Formula & Case & Method & Density of states within about 0.2 eV of the Fermi energy [states/eV per atom] \\
\hline
Pt & (111)-oriented film, around 14 angstroms thick, outermost platinum swapped out for gold & PW91 & 1.216 \\